{"formula": "C1 Si3", "sg": "C2/m, monoclinic", "case": "ε_biax = +1.5% in the (001) plane", "xc": "PBEsol", "d_max from Si to its first coordination shell [Å]": 2.501}